Simulation summary

1. ZrPd4Al3 (No. 166): r²SCAN Zr 4d partial density of states at the Fermi level per eV per Zr atom 1.46, Pd 4d partial density of states at the Fermi level per eV per Pd atom 0.28, Al 3p partial density of states at the Fermi level per eV per Al atom 0.35
2. LaAs3 (C2/m): r²SCAN La 5d partial density of states at the Fermi level per eV per La atom 0.36, La 4f partial density of states at the Fermi level per eV per La atom 0.090, As 4s partial density of states at the Fermi level per eV per As atom 0.032, As 4p partial density of states at the Fermi level per eV per As atom 0.22